CoTi [Pm-3m], (110) face, 12.5 Å film; PBEsol (remark: doubtful); N(E) within ~0.2 eV of E_F: 0.984 states/eV per atom
B27 TiSi, (100) face, 9.7 Å film; LDA; E_surf: 2.77 J m⁻²